Computed values

| Formula | Symmetry | System | Functional | Remark | Energy of formation [eV] |
|---|---|---|---|---|---|
| N6TiZr5 | P-3m1, #164 | neutral V(N) defect (site 1 of 3), 36-atom host supercell, chemical potentials taken from the elemental phases | HSE06 hybrid DFT | doubtful: it includes the strain energy of another functional's geometry | 3.24 |
| Sn2GeSi | Pm | neutral Sn interstitial, 24-atom cell, from the pure elements | PET-OMat-S (machine-learned potential) | - | 1.84 |
| Cd4S7TeZn4 | Pm, #6 | neutral V(Cd) defect (site 4 of 4), 32-atom host supercell, chemical potentials taken from the elemental phases | GGA-PBEsol | - | 3.16 |
| BaCaGa2Si2 | P63/mmc, #194 | neutral V(Si) defect, 36-atom host supercell, chemical potentials taken from the elemental phases | rev-vdW-DF2 | doubtful: it includes the strain energy of another functional's geometry | 1.43 |